compound  space group  theory  result
Pd20Sb7  R-3, rhombohedral  DFT-r2SCAN  ρλ along the worst axis 30.7 ×10⁻¹⁶ Ω m²
Ce2CrNa3S6  C2/m, monoclinic  DFT-r2SCAN  ρλ along the worst axis 942 ×10⁻¹⁶ Ω m²; spin polarization of the current 100 %
Ge5Ru3Y2  Ibam, orthorhombic  DFT-r2SCAN  ρλ along the worst axis 216 ×10⁻¹⁶ Ω m²
Rh4RuV3  Amm2, orthorhombic  DFT-r2SCAN  ρλ along the worst axis 16.9 ×10⁻¹⁶ Ω m²
La3Fe2Si4  C2/m  DFT-r2SCAN  ρλ along the worst axis 82.3 ×10⁻¹⁶ Ω m²
In2Se6Ta3  P-6m2, hexagonal  r2SCAN+rVV10  ρλ along the worst axis 103 ×10⁻¹⁶ Ω m²
Pt2Zr13  P-1, triclinic  DFT-r2SCAN  ρλ along the worst axis 25.7 ×10⁻¹⁶ Ω m²
Sr2Pd3  Immm  DFT-r2SCAN  ρλ along the worst axis 43.6 ×10⁻¹⁶ Ω m²
NbNi2Te3  P2_1/m, monoclinic  r2SCAN+rVV10  ρλ along the worst axis 155 ×10⁻¹⁶ Ω m²
CoV5  Cmmm, orthorhombic  DFT-r2SCAN  ρλ along the worst axis 8.81 ×10⁻¹⁶ Ω m²; spin polarization of the current -12 %
CaCo5Zn7  Imm2, orthorhombic  DFT-r2SCAN  ρλ along the worst axis 24.7 ×10⁻¹⁶ Ω m²; spin polarization of the current 90 %
U2As  P21/m  DFT-r2SCAN  ρλ along the worst axis 39.8 ×10⁻¹⁶ Ω m²; spin polarization of the current -2 %
EuNaPd2Sn4  Amm2, orthorhombic  DFT-r2SCAN  ρλ along the worst axis 19.5 ×10⁻¹⁶ Ω m²; spin polarization of the current -17 %
ordered W0.5Mo0.5Ru3  P-6m2, hexagonal  DFT-r2SCAN  ρλ along the worst axis 9.40 ×10⁻¹⁶ Ω m²
BLaN  Cmcm, orthorhombic  DFT-r2SCAN  ρλ along the worst axis 43.7 ×10⁻¹⁶ Ω m²
Au4BiGeLa2  P-3m1, trigonal  DFT-r2SCAN  ρλ along the worst axis 36.9 ×10⁻¹⁶ Ω m²